Calculations on Co on Si's site in 3C-SiC [F-43m] (neutral, 1 unpaired electron) with r2SCAN meta-GGA (remark: rough, as its spin state depends on the k-points) yield a distance of the cobalt atom from its nominal lattice position of 0.03 Å.